First-principles data

At the DD-PBE0 on HSE06 geometries level, substitutional Mg on the Si site neighboring an interstitial Li atom in low quartz (SiO2) (charge 0, spin 1/2, about C1 symmetry, nucleus: Si with 4 O at 1.60 to 1.63 Å, 3.32 Å from the atom with the most spin) (remark: the isotropic part lacks core polarization) shows a ²⁹Si isotropic hf coupling (Axx + Ayy + Azz)/3 of 0.98 MHz and an anisotropic ²⁹Si hyperfine constant b (A∥ = a + 2b) of -0.43 MHz. According to r²SCAN+rVV10, an unsupported (111) nanosheet comprising 6 cationic layers of m-HfO2 (P21/c) (bare, doped with 2 N for O and 1 O vacancy per 49 Å² cell, dopants in the second cation layer) (remark: not checked against measurements; includes a lasting rearrangement of the host; includes a move of the O vacancy to the surface) has a dissolution energy of N from NH3 with formation of H2O of 3.015 eV per N and a doping-induced change in the vacuum level difference (dopant-side surface minus opposite surface) of -0.78 eV.